DFT results

| compound | symmetry | case | method | computed band gap [eV] |
|---|---|---|---|---|
| ordered YCl1.5I1.5 | P-6 | - | GGA-PBEsol | 2.3 |
| double perovskite NbScBa2O6 | - | - | HSE | 4.2 |
| Al6InN7 | R3m | - | HSE03 | 2.3 |
| RhMnF6 | R-3 | keeping the CoRhF6 lattice | r2SCAN-L | 0.0 |
| Al2Be2Si2P5N | P1 | - | r²SCAN | 1.3 |
| BiSr4TeSBr | I-4m2 | - | HSE | 1.7 |
| nickel disilicide (NiSi2) | Fm-3m | (110) in-plane biaxial strain of -2.25%, no out-of-plane cell relaxation | GGA-PBEsol | 0.0 |
| caesium lead bromide (CsPbBr3) | I4/mcm | (110) biaxial strain, ε = -0.8% | r²SCAN | 2.2 |